Calculated properties

According to r2SCAN+D3(BJ)-ATM, Ga2Y3N5 (R3m, no. 160) has an ε∞ (isotropic average) of 6.701 and a polarization-averaged long-wavelength refractive index of 2.589. Measurements on PbO2 (β, P42/mnm) find an optical gap of 1.7 eV. At the HSE06 level, pyrite-type PbO2 (Pa-3) shows a computed VBM–CBM gap of 0.0 eV.